DFT results

BaPb3Se4 (space group Pm-3m); PBEsol (remark: doubtful); highest Gamma-point phonon wavenumber of the calculated cell 172.0 cm-1